Relaxed structures from a DFT study of these cases:
- C on O's site with added H near the interface of amorphous HfO2 on amorphous In3GaZn2O8
- C on O's site near the interface of amorphous HfO2 on amorphous In3GaZn2O8

They can include metastable forms and reference structures, such as a clean host or a free molecule. Learned potentials proposed many of the starting structures, and made any amorphous part.

A periodic cell (CGa10HHf40In30O159Zn20, charge +7), relaxed in r2SCAN:
261
Lattice="11 0 0 0 11 0 0 0 26.6804" pbc="T T T"
O 5.275 3.378 0.028
In 1.769 9.058 0.082
O 4.184 5.767 0.414
O 4.417 0.227 0.694
In 9.604 1.757 0.823
Ga 0.765 3.945 0.81
O 3.555 8.335 0.796
O 10.464 5.422 0.944
O 0.37 7.742 1.105
Zn 5.149 1.897 1.206
O 7.043 5.46 1.39
O 7.045 9.753 1.395
Zn 6.933 7.501 1.512
In 2.392 0.699 1.58
O 0.711 2.1 1.699
In 9.803 9.346 1.734
O 0.894 10.171 1.784
Zn 5.736 4.21 2.034
In 4.955 9.608 2.01
Zn 7.26 0.551 2.09
In 3.737 6.638 2.186
O 8.765 7.529 2.231
O 9.256 0.311 2.346
O 6.633 2.447 2.414
O 1.508 4.649 2.384
In 8.809 5.243 2.39
Ga 0.651 6.373 2.352
O 3.59 2.133 2.632
H 0.646 2.058 2.679
O 9.374 3.246 2.869
O 5.414 7.7 2.87
O 3.207 10.336 3.15
O 2.062 7.193 3.276
Zn 3.075 3.829 3.352
O 4.613 5.046 3.398
In 1.559 9.151 3.536
O 5.855 10.957 3.556
O 10.482 5.973 3.726
O 10.415 9.22 3.907
Zn 4.203 0.856 4.01
Zn 7.768 2.532 3.967
In 10.994 3.933 4.183
In 10.129 0.311 4.253
O 0.553 1.78 4.425
O 7.863 5.602 4.351
In 9.145 7.493 4.47
In 5.848 6.528 4.638
O 8.259 0.76 4.979
O 7.237 8.121 5.021
O 2.024 3.977 5.059
In 6.747 10.048 5.158
O 3.89 6.928 5.655
O 3.505 1.155 5.77
O 7.184 3.128 5.758
O 1.829 9.244 5.776
O 9.871 3.984 5.892
Ga 8.092 4.731 6.012
In 1.801 2.153 6.086
O 4.866 9.665 6.25
O 0.09 10.601 6.32
In 2.767 5.384 6.433
O 6.241 5.499 6.481
O 9.711 7.713 6.513
C 1.294 10.156 6.535
Ga 3.534 8.443 6.573
Zn 5.566 3.542 6.935
In 7.831 1.468 6.975
Ga 4.416 0.263 7.085
Zn 9.482 9.477 7.144
O 7.713 10.294 7.102
O 5.746 1.51 7.289
O 1.076 5.581 7.542
O 1.966 10.658 7.478
O 3.82 4.059 7.609
In 10.637 4.097 7.843
O 8.586 5.183 7.841
O 1.024 2.371 7.992
Ga 9.071 6.952 8.029
Zn 6.163 6.382 8.1
O 9.24 2.288 8.213
O 2.941 8.068 8.255
O 7.484 7.734 8.725
O 4.578 10.594 8.835
In 10.73 0.828 8.875
In 6.653 9.771 8.86
O 10.111 9.838 8.941
O 6.222 3.627 8.995
Zn 1.484 6.773 9.004
Zn 5.604 1.644 9.341
O 10.392 6.986 9.338
In 2.712 9.739 9.55
O 7.243 0.675 9.554
Zn 2.155 2.201 9.617
In 8.132 3.716 9.678
In 4.335 4.433 9.677
O 5.32 6.389 9.819
O 10.185 4.256 9.93
O 1.566 0.352 10.084
O 4.002 2.334 10.115
O 2.663 5.685 10.238
Ga 10.544 8.756 10.37
O 1.373 8.21 10.542
O 10.103 1.148 10.775
Ga 9.844 5.981 10.864
O 6.406 9.198 10.864
In 7.036 7.22 10.992
O 8.049 5.425 11.133
In 3.799 7.226 11.153
O 1.575 2.912 11.324
O 9.136 7.857 11.327
In 8.143 0.801 11.389
O 3.627 9.307 11.451
O 8.301 2.871 11.674
In 10.489 3.032 11.79
Zn 0.743 0.458 11.916
Ga 5.23 10.137 11.894
O 4.08 4.215 12.078
In 1.989 4.814 12.107
O 10.885 9.69 12.116
O 5.646 0.937 12.208
O 10.87 5.311 12.237
In 3.884 2.123 12.254
O 5.455 6.902 12.521
In 1.354 8.349 12.845
Zn 7.992 4.362 12.923
O 2.663 6.672 13.007
O 7.916 10.591 13.001
In 9.189 8.875 13.22
O 10.765 1.521 13.258
Ga 4.983 5.269 13.298
O 2.577 0.937 13.352
O 6.324 4.128 13.731
O 5.206 9.892 13.752
O 10.722 7.518 13.89
O 1.242 3.955 13.959
O 7.769 7.638 14.006
Zn 5.947 8.066 14.107
Hf 6.442 0.448 14.383
O 9.229 4.505 14.379
Hf 10.959 5.594 14.442
Zn 3.327 10.425 14.41
Hf 1.205 2.058 14.717
O 2.3 8.753 14.677
Zn 9.883 0.688 14.897
O 5.115 1.916 14.993
O 4.315 5.364 15.013
O 8.169 0.275 15.431
O 0.613 10.943 15.361
Hf 3.169 7.054 15.475
Zn 8.274 6.729 15.595
O 10.517 2.428 15.728
Hf 5.824 3.886 15.743
O 4.941 8.027 15.712
O 1.484 5.962 15.828
O 2.506 2.39 16.213
O 7.469 2.689 16.235
O 5.897 10.812 16.233
O 9.962 5.924 16.259
O 3.144 10.719 16.322
Hf 9.213 3.827 16.446
O 6.985 5.394 16.362
Hf 1.381 9.719 16.741
Hf 4.348 1.226 16.886
O 7.644 7.938 17.045
O 4.732 3.378 17.326
O 2.565 7.862 17.314
Hf 5.832 8.947 17.286
Hf 7.802 0.867 17.367
O 10.829 8.264 17.367
O 0.119 4.121 17.591
Hf 0.627 6.378 17.689
O 9.525 10.654 17.656
Hf 1.98 3.293 17.918
O 9.219 2.065 18.219
O 8.589 4.593 18.214
O 5.957 1.271 18.34
Hf 9.066 8.774 18.338
Hf 7.062 5.997 18.361
O 5.319 7.373 18.441
O 7.26 10.027 18.546
O 1.314 10.647 18.496
O 4.51 9.911 18.567
O 3.361 1.888 18.682
O 2.191 5.155 18.703
O 0.868 2.111 19.113
Hf 10.486 0.531 19.248
Hf 10.033 3.644 19.436
O 5.98 4.808 19.393
Hf 3.612 8.136 19.397
Hf 5.24 2.99 19.453
O 10.665 5.834 19.504
O 8.357 7.146 19.473
O 1.483 7.675 19.716
O 10.016 9.448 20.002
Hf 2.523 0.64 20.102
Hf 5.925 10.728 20.081
O 6.803 2.367 20.524
Hf 1.53 5.732 20.63
O 9.803 1.901 20.693
O 3.62 6.581 20.69
O 2.732 9.664 20.742
O 4.507 1.02 20.752
O 8.702 4.451 20.751
O 5.123 9.035 20.935
O 0.649 0.15 20.997
O 0.477 3.953 21.026
Hf 9.293 6.297 21.136
O 4.278 3.653 21.154
Hf 0.719 9.029 21.177
O 7.365 10.675 21.415
O 2.297 1.895 21.726
O 0.113 6.92 21.882
Hf 0.31 2.099 22.049
Hf 7.484 3.405 21.996
O 7.993 7.538 22.062
Hf 4.401 5.439 22.209
O 6.403 5.115 22.409
O 2.271 5.524 22.517
Hf 3.934 9.06 22.583
Hf 8.22 9.451 22.605
Hf 4.135 2.138 22.656
O 1.986 8.482 22.806
O 10.227 9.361 22.762
O 8.833 5.323 23.108
O 4.177 10.979 23.127
O 6.18 2.258 23.302
O 8.89 2.528 23.283
O 4.868 7.303 23.291
O 0.61 0.625 23.675
O 4.06 4.018 23.661
O 0.414 3.195 23.812
Hf 7.195 6.533 23.769
Hf 1.378 6.776 23.755
O 7.275 8.587 24.214
O 8.578 10.804 24.282
Hf 9.693 4.127 24.494
O 3.227 1.854 24.609
Hf 10.531 10.22 24.619
Hf 7.519 1.617 24.68
O 10.953 5.811 24.854
O 3.71 9.102 24.871
O 2.812 6.232 25.047
O 5.723 5.716 25.052
Hf 4.049 0.066 25.191
O 6.062 0.124 25.16
Hf 1.143 1.873 25.223
O 0.522 8.39 25.169
O 8.045 3.412 25.503
O 8.406 6.231 25.517
Hf 3.827 4.307 25.628
Hf 4.503 7.331 25.617
Hf 7.331 9.742 25.991
O 10.699 0.6 26.077
O 2.161 0.097 26.166
O 10.594 3.155 26.249
Hf 10.101 7.002 26.215
Zn 6.903 4.748 26.268
O 9.299 9.037 26.322
O 2.164 3.45 26.39
O 6.139 8.131 26.488
O 7.872 0.921 26.677

A periodic cell (CGa10HHf40In30O159Zn20, charge +7), relaxed in r2SCAN:
261
Lattice="11 0 0 0 11 0 0 0 26.6804" pbc="T T T"
O 7.993 0.972 0.028
O 5.303 3.381 0.029
In 1.759 9.1 0.122
O 4.297 5.795 0.403
O 4.404 0.251 0.703
Ga 0.865 3.927 0.824
O 3.539 8.332 0.789
In 9.777 1.745 0.917
O 10.501 5.397 0.974
O 0.366 7.766 1.149
Zn 5.111 1.917 1.226
O 7.069 5.46 1.395
O 7.053 9.777 1.397
Zn 6.92 7.49 1.528
In 2.317 0.804 1.574
O 0.748 2.272 1.843
In 9.776 9.334 1.751
O 0.851 10.228 1.793
Zn 7.273 0.609 1.989
Zn 5.73 4.238 2.017
In 4.939 9.626 1.998
O 1.853 4.921 2.099
In 3.673 6.616 2.16
O 8.761 7.505 2.262
O 9.246 0.293 2.387
O 6.601 2.459 2.417
In 8.834 5.216 2.377
Ga 0.691 6.383 2.369
O 3.598 2.152 2.665
O 5.38 7.706 2.848
O 9.308 3.218 2.934
O 3.18 10.376 3.11
Zn 3.06 3.865 3.269
O 4.627 5.064 3.413
O 2.056 7.247 3.357
H 0.842 1.811 3.465
In 1.549 9.2 3.53
O 5.832 10.975 3.556
O 10.532 5.875 3.725
O 10.405 9.176 3.918
Zn 4.164 0.844 4.016
Zn 7.695 2.489 3.977
In 10.897 3.819 4.227
In 10.082 0.246 4.291
O 0.594 1.689 4.432
O 7.879 5.595 4.367
In 9.161 7.446 4.471
In 5.845 6.535 4.596
O 8.235 0.757 5.009
O 1.946 4.014 4.956
O 7.247 8.105 5.019
In 6.743 10.03 5.111
O 3.882 6.994 5.628
O 3.393 1.018 5.788
O 7.145 3.113 5.767
O 1.804 9.352 5.782
O 9.818 3.93 5.939
Ga 8.054 4.712 6.013
In 2.651 5.53 6.269
O 4.882 9.639 6.253
O 10.979 10.602 6.312
In 2.233 2.52 6.404
O 6.171 5.49 6.459
O 9.698 7.685 6.523
Ga 3.486 8.494 6.553
C 1.192 10.197 6.564
Zn 5.525 3.562 6.881
In 7.789 1.452 6.997
Ga 4.431 0.228 7.072
Zn 9.425 9.451 7.149
O 7.662 10.277 7.096
O 5.686 1.531 7.281
O 3.643 3.95 7.364
O 1.046 5.539 7.503
O 1.768 10.647 7.586
O 8.519 5.168 7.846
In 10.588 4.058 7.871
Ga 9.04 6.929 8.031
O 1.011 2.385 8.061
Zn 6.134 6.386 8.075
O 9.202 2.265 8.237
O 2.885 8.057 8.216
O 7.452 7.715 8.723
O 4.536 10.577 8.826
In 10.722 0.788 8.865
O 6.132 3.649 8.94
In 6.622 9.753 8.852
Zn 1.439 6.752 8.97
O 10.04 9.813 8.957
Zn 5.538 1.627 9.335
O 10.367 6.952 9.332
O 7.187 0.682 9.523
In 2.668 9.717 9.542
In 4.271 4.416 9.649
Zn 2.095 2.158 9.717
In 8.056 3.71 9.67
O 5.263 6.371 9.788
O 10.121 4.243 9.935
O 1.532 0.318 10.136
O 3.959 2.344 10.124
O 2.616 5.638 10.184
Ga 10.517 8.729 10.368
O 1.349 8.181 10.523
O 10.062 1.127 10.765
Ga 9.798 5.962 10.869
O 6.394 9.197 10.857
In 6.995 7.208 10.984
O 7.994 5.407 11.124
In 3.75 7.2 11.125
O 9.107 7.828 11.321
In 8.095 0.776 11.362
O 1.503 2.904 11.367
O 3.608 9.284 11.431
O 8.235 2.853 11.656
In 10.422 3.01 11.794
Zn 0.689 0.438 11.934
Ga 5.2 10.119 11.888
O 4.043 4.219 12.069
In 1.942 4.797 12.098
O 10.861 9.657 12.111
O 5.646 0.92 12.175
O 10.825 5.29 12.239
In 3.927 2.136 12.316
O 5.418 6.902 12.5
Zn 7.96 4.348 12.927
O 2.63 6.651 12.944
In 1.335 8.333 12.851
O 7.903 10.578 12.99
In 9.164 8.856 13.216
O 10.739 1.507 13.267
Ga 4.944 5.277 13.295
O 2.583 0.948 13.362
O 6.279 4.117 13.708
O 5.193 9.891 13.744
O 10.701 7.507 13.891
O 1.228 3.958 13.974
O 7.745 7.611 13.991
Zn 5.927 8.06 14.092
Hf 6.448 0.432 14.385
O 9.207 4.48 14.373
Hf 10.938 5.582 14.446
Zn 3.311 10.425 14.416
Hf 1.197 2.058 14.714
O 2.313 8.73 14.663
Zn 9.889 0.66 14.92
O 5.104 1.899 14.963
O 4.303 5.367 15.018
O 8.172 0.233 15.434
O 0.626 10.925 15.356
Hf 3.168 7.059 15.511
Zn 8.259 6.717 15.59
O 10.511 2.41 15.734
Hf 5.821 3.874 15.735
O 4.95 8.024 15.71
O 1.471 5.973 15.817
O 2.501 2.376 16.212
O 7.462 2.662 16.212
O 5.896 10.808 16.23
O 9.947 5.904 16.255
O 3.146 10.704 16.329
O 6.987 5.371 16.359
Hf 9.202 3.807 16.45
Hf 1.38 9.711 16.759
Hf 4.35 1.213 16.888
O 7.654 7.923 17.045
O 4.737 3.357 17.312
O 2.575 7.863 17.323
Hf 5.841 8.936 17.287
Hf 7.809 0.849 17.368
O 10.836 8.246 17.373
O 0.122 4.114 17.586
Hf 0.622 6.353 17.692
O 9.539 10.643 17.659
Hf 1.984 3.282 17.919
O 9.216 2.058 18.216
O 8.593 4.581 18.215
O 5.97 1.26 18.341
Hf 9.076 8.761 18.347
Hf 7.072 5.989 18.363
O 5.33 7.364 18.437
O 7.271 10.016 18.539
O 1.321 10.64 18.503
O 4.523 9.903 18.564
O 3.369 1.878 18.681
O 2.194 5.15 18.69
O 0.871 2.102 19.108
Hf 10.493 0.522 19.258
Hf 10.042 3.637 19.441
O 5.98 4.799 19.377
Hf 3.633 8.128 19.42
Hf 5.256 2.979 19.461
O 10.677 5.83 19.507
O 8.365 7.134 19.477
O 1.508 7.672 19.732
O 10.033 9.436 20.006
Hf 2.537 0.634 20.11
Hf 5.936 10.709 20.081
O 6.818 2.372 20.536
Hf 1.554 5.727 20.639
O 4.527 1.01 20.747
O 9.815 1.899 20.694
O 3.643 6.549 20.677
O 8.721 4.446 20.757
O 2.749 9.665 20.754
O 5.133 9.015 20.928
O 0.659 0.144 20.998
O 0.502 3.945 21.015
Hf 9.315 6.291 21.146
O 4.297 3.643 21.158
Hf 0.737 9.023 21.191
O 7.39 10.658 21.398
O 2.321 1.879 21.73
O 0.14 6.913 21.887
Hf 7.516 3.391 22.018
Hf 0.329 2.092 22.053
O 8.023 7.544 22.068
Hf 4.432 5.429 22.216
O 6.439 5.11 22.407
O 2.298 5.528 22.526
Hf 3.959 9.064 22.599
Hf 8.239 9.456 22.617
Hf 4.176 2.121 22.661
O 2.006 8.491 22.822
O 10.245 9.353 22.773
O 8.876 5.327 23.113
O 4.269 10.971 23.131
O 6.223 2.252 23.322
O 8.942 2.517 23.295
O 4.872 7.3 23.281
O 0.613 0.624 23.669
O 4.099 4.009 23.669
O 0.463 3.202 23.793
Hf 7.24 6.528 23.771
Hf 1.412 6.78 23.77
O 7.274 8.591 24.215
O 8.6 10.799 24.3
Hf 9.747 4.123 24.503
O 3.245 1.815 24.565
Hf 10.554 10.219 24.632
Hf 7.57 1.635 24.725
O 10.991 5.814 24.869
O 3.755 9.115 24.864
O 5.765 5.73 25.03
O 2.843 6.234 25.065
Hf 4.085 0.071 25.209
O 6.107 0.162 25.232
Hf 1.178 1.877 25.211
O 0.55 8.391 25.194
O 8.067 3.459 25.476
O 8.441 6.262 25.525
Hf 3.87 4.333 25.631
Hf 4.539 7.344 25.612
Hf 7.361 9.737 25.997
O 10.755 0.589 26.091
O 2.191 0.108 26.168
O 10.652 3.161 26.232
Hf 10.14 6.991 26.24
Zn 6.925 4.766 26.27
O 9.319 9.028 26.337
O 2.236 3.411 26.352
O 6.161 8.143 26.502

A periodic cell (CGa10HHf40In30O159Zn20, charge +7), relaxed in r2SCAN:
261
Lattice="11 0 0 0 11 0 0 0 26.6804" pbc="T T T"
O 5.251 3.394 0.014
In 1.709 9.304 0.163
O 4.351 5.851 0.344
O 5.02 0.08 0.544
Ga 0.833 4.108 0.733
O 3.411 8.34 0.781
In 9.667 1.828 0.876
O 10.502 5.449 0.955
Zn 4.893 1.881 1.118
O 0.394 7.823 1.188
O 7.012 5.494 1.424
Zn 6.936 7.568 1.528
O 7.398 9.696 1.484
In 9.563 9.45 1.772
O 0.637 10.301 1.774
Zn 7.174 0.605 1.944
In 1.86 1.01 1.895
O 0.527 2.665 1.939
Zn 5.686 4.195 1.927
In 4.77 9.587 1.95
O 1.934 5.058 2.053
In 3.607 6.593 2.078
O 8.841 7.409 2.155
In 8.818 5.231 2.343
O 9.197 0.479 2.433
O 6.347 2.369 2.439
Ga 0.657 6.42 2.388
O 3.487 2.189 2.536
O 5.279 7.715 2.798
O 9.06 3.241 2.927
O 3.031 10.494 3.017
Zn 3.064 3.902 3.296
O 4.648 5.079 3.391
O 2.03 7.347 3.383
In 1.399 9.289 3.469
O 5.688 10.823 3.49
O 10.547 5.741 3.715
Zn 4.173 0.928 3.9
In 10.941 3.481 3.918
O 10.272 9.227 3.922
Zn 7.467 2.534 3.95
O 0.681 1.299 4.254
In 9.924 0.272 4.422
In 5.934 6.556 4.447
In 9.261 7.393 4.436
O 7.859 5.582 4.473
O 7.342 8.156 4.581
H 2.532 6.991 4.662
O 7.972 0.831 4.881
O 1.897 3.617 4.898
In 6.85 10.029 4.931
O 3.087 6.658 5.485
O 1.489 9.323 5.65
O 3.69 1.308 5.742
O 7.086 3.187 5.825
O 9.989 3.69 5.825
Ga 8.344 4.521 5.9
In 1.67 1.687 5.989
O 3.71 9.48 6.057
C 2.428 9.803 6.291
In 2.474 4.91 6.391
O 5.547 6.961 6.526
O 9.71 7.694 6.475
O 10.117 0.293 6.622
Ga 3.904 7.662 6.805
In 7.941 1.277 6.957
Zn 5.526 3.264 6.954
Zn 9.543 9.492 7.009
O 7.509 10.101 6.956
Ga 4.383 0.223 7.085
O 2.255 10.679 7.229
O 5.81 1.344 7.342
O 4.038 4.264 7.526
O 8.252 5.285 7.621
O 0.943 5.373 7.599
O 1.081 2.238 7.912
In 10.618 3.836 7.863
Ga 9.11 6.921 7.989
Zn 6.358 6.232 8.102
O 9.097 2.354 8.27
O 2.934 7.817 8.312
O 4.669 10.233 8.622
In 10.675 0.653 8.696
O 7.591 7.643 8.827
In 6.775 9.621 8.862
O 6.218 3.528 8.994
Zn 1.445 6.599 9.018
O 9.928 9.69 8.963
O 10.4 6.861 9.31
Zn 5.706 1.538 9.393
O 7.318 0.542 9.549
In 2.758 9.582 9.473
Zn 2.145 2.031 9.56
In 4.367 4.348 9.671
In 8.096 3.599 9.751
O 5.382 6.265 9.817
O 1.56 0.172 9.918
O 10.143 4.2 9.899
O 4.016 2.194 10
O 2.677 5.555 10.21
Ga 10.532 8.651 10.338
O 1.364 8.118 10.51
O 10.195 1.115 10.636
Ga 9.839 5.892 10.863
O 6.468 9.117 10.887
In 7.061 7.124 11.02
In 3.837 7.118 11.102
O 8.049 5.306 11.161
O 1.635 2.789 11.27
O 9.179 7.719 11.347
In 8.295 0.654 11.361
O 3.668 9.211 11.375
O 8.34 2.73 11.704
Zn 0.762 0.369 11.816
In 10.535 2.957 11.751
Ga 5.259 10.046 11.875
O 4.125 4.107 12.03
In 2.024 4.713 12.086
O 10.881 9.622 12.069
O 5.624 0.86 12.154
In 3.853 2.019 12.17
O 10.895 5.187 12.203
O 5.467 6.828 12.517
In 1.383 8.275 12.777
Zn 8.025 4.238 12.949
O 2.682 6.584 12.931
O 7.968 10.527 13.005
O 10.787 1.431 13.194
In 9.225 8.788 13.212
O 2.577 0.839 13.301
Ga 4.996 5.185 13.273
O 6.347 4.075 13.744
O 5.23 9.828 13.731
O 10.768 7.429 13.836
O 1.277 3.862 13.919
O 7.787 7.581 14
Zn 5.96 7.993 14.107
Hf 6.439 0.413 14.358
O 9.261 4.449 14.383
Hf 0.001 5.518 14.415
Zn 3.35 10.357 14.383
O 2.338 8.688 14.595
Hf 1.222 1.963 14.701
Zn 9.886 0.643 14.851
O 5.15 1.887 15.002
O 4.325 5.33 14.981
O 0.609 10.886 15.341
O 8.16 0.332 15.414
Hf 3.186 7.028 15.456
Zn 8.304 6.702 15.605
O 10.543 2.385 15.694
O 4.96 7.989 15.718
Hf 5.838 3.884 15.76
O 1.52 5.901 15.797
O 2.512 2.341 16.192
O 10.003 5.904 16.224
O 5.903 10.781 16.209
O 7.488 2.724 16.28
O 3.152 10.687 16.286
O 6.964 5.421 16.367
Hf 9.262 3.8 16.453
Hf 1.394 9.706 16.764
Hf 4.356 1.193 16.876
O 7.682 7.948 17.034
O 4.697 3.378 17.312
O 2.541 7.848 17.27
Hf 5.861 8.94 17.274
Hf 7.825 0.894 17.362
O 10.838 8.262 17.363
O 0.157 4.117 17.573
Hf 0.653 6.371 17.654
O 9.543 10.684 17.653
Hf 2.033 3.305 17.887
O 9.258 2.1 18.203
O 8.64 4.635 18.198
O 5.978 1.28 18.323
Hf 9.087 8.802 18.343
Hf 7.098 6.014 18.358
O 5.349 7.397 18.457
O 4.53 9.933 18.54
O 7.277 10.04 18.536
O 1.33 10.667 18.494
O 3.383 1.882 18.667
O 2.211 5.171 18.686
O 0.913 2.143 19.108
Hf 10.513 0.573 19.245
Hf 5.258 3.002 19.447
Hf 10.077 3.692 19.438
O 6.005 4.81 19.351
Hf 3.663 8.174 19.437
O 10.712 5.881 19.489
O 8.376 7.185 19.479
O 1.549 7.731 19.743
O 10.052 9.485 19.996
Hf 2.537 0.693 20.116
Hf 5.939 10.744 20.064
O 6.848 2.417 20.496
Hf 1.575 5.78 20.625
O 4.541 1.063 20.741
O 9.838 1.958 20.683
O 8.748 4.521 20.744
O 3.667 6.571 20.659
O 2.752 9.729 20.763
O 5.114 9.062 20.928
O 0.662 0.203 21.007
O 0.515 3.999 21.025
Hf 9.331 6.368 21.137
O 4.333 3.701 21.159
Hf 0.741 9.08 21.188
O 7.376 10.701 21.4
O 2.328 1.95 21.729
O 0.151 6.98 21.875
Hf 7.506 3.478 21.967
Hf 0.338 2.159 22.06
O 8.042 7.626 22.077
Hf 4.446 5.501 22.218
O 6.458 5.216 22.389
O 2.304 5.609 22.527
Hf 3.926 9.165 22.603
Hf 8.232 9.532 22.647
Hf 4.176 2.182 22.66
O 1.989 8.568 22.835
O 10.245 9.413 22.784
O 4.219 0.061 23.136
O 8.908 5.419 23.113
O 6.226 2.364 23.271
O 8.936 2.62 23.259
O 4.813 7.399 23.3
O 0.661 0.676 23.713
O 4.105 4.077 23.659
O 0.471 3.263 23.806
Hf 7.294 6.603 23.777
Hf 1.404 6.85 23.774
O 7.295 8.651 24.268
O 8.638 10.906 24.275
Hf 9.755 4.196 24.503
Hf 7.566 1.708 24.649
O 3.268 1.89 24.6
Hf 10.543 10.277 24.641
O 10.986 5.907 24.899
O 3.705 9.229 24.897
O 6.155 0.204 24.959
O 5.796 5.839 25.009
O 2.838 6.299 25.064
Hf 4.146 0.147 25.25
Hf 1.215 1.934 25.236
O 0.578 8.492 25.228
O 8.066 3.511 25.49
Hf 3.86 4.396 25.609
O 8.45 6.317 25.558
Hf 4.518 7.425 25.569
Hf 7.311 9.861 26.032
O 10.854 0.615 26.156
O 10.627 3.18 26.203
O 2.196 3.537 26.325
Zn 6.949 4.872 26.256
Hf 10.142 7.117 26.282
O 9.307 9.108 26.272
O 2.393 0.366 26.512
O 6.027 8.342 26.595
O 7.93 0.972 26.659
